| compound | symmetry | case | method | remark | top optical phonon [cm⁻¹] |
|---|---|---|---|---|---|
| ZrMoZn4 | F-43m | -0.5% biaxial strain in the (111) plane | HSE06 | without LO-TO splitting | 325 |
| RuCuZn2 | #225 | - | PET-MAD-S 1.6 (machine-learned potential) | without LO-TO splitting | 218 |
| ordered In0.25Ga0.75Sb0.25As0.75 | #6 | - | PBEsol | without LO-TO splitting | 254 |
| TiGeO4 | #119 | -1.2% biaxial strain in the (110) plane | HISS | without LO-TO splitting | 803 |